Task: estimate the GW (G₀W₀@PBE) result for rock-salt barium sulfide (space group Fm-3m, no. 225) (-1.5% biaxial strain in the (111) plane).
Answer: theoretical lowest direct band-gap energy E_dir 3.516 eV
As measured, unstrained BaS (NaCl structure, Fm-3m) has a smallest direct gap of 3.94 eV (2 K, at X).

Q: What does DFT (PBEsol) give for GaScN2 (space group R3m)?
A: The theoretical lowest direct band-gap energy E_dir is 2.301 eV.